BaSrCeBiO₆ in P-1 by r2SCAN+rVV10 -> total magnetic moment per atom 0.00 Bohr magnetons per atom
W2AlB2 in Cmmm by DFT-r2SCAN -> total magnetic moment per atom 0.00 Bohr magnetons per atom
W₃B₂ in I4₁/amd by DFT-r2SCAN -> total magnetic moment per atom 0.00 Bohr magnetons per atom
CaCd4O5 in I4/m by DFT-r2SCAN -> total magnetic moment per atom 0.00 Bohr magnetons per atom